First-principles data

Bi7O5F11 (C2)
functional: r2SCANh
formation energy: -2.2 eV/atom

double perovskite Sr2YTaO6
functional: r2SCAN+D3
remark: of the electrons alone, at long wavelengths
refractive index: 2.01
birefringence: 0.0103

Zn2GeO4 (R-3), using the r²SCAN-relaxed structure
functional: r2SCAN0
calculated band gap: 5.1 eV
measured: band gap = 4.68 eV

Ca4LaO(BO3)3 (Cm)
functional: vdW-DF3-opt2
bulk modulus: 100 GPa

B4C (Cm)
functional: revTPSS
longitudinal speed of sound: 14.1 km/s
transverse speed of sound: 8.79 km/s
Debye temperature: 1487 K
measured: B4C (R-3m): transverse speed of sound = 8.74 km/s (ceramic, 298 K, hot-pressed, 97% purity, about 99% dense, unstressed, ultrasonic pulse-echo); B4C (rhombohedral, R-3m): longitudinal speed of sound = 13800 m/s (300 K, nominally B4C), Debye temperature = 1300 K

Na2ZnGe2S6 (Cc), using the r²SCAN-relaxed structure
functional: HSE
calculated least direct gap: 3.49 eV
measured: band gap = 3.25 eV

HgCl2 (Pnma)
functional: B3LYP
remark: it relaxed far from the starting structure
calculated band gap: 4.7 eV
measured: band gap = 4.4 eV

CeSn3 (Pm-3m)
functional: optB88-vdW
elastic constant C33: 85.2 GPa
elastic constant C44: 38.9 GPa
elastic constant C66: 38.9 GPa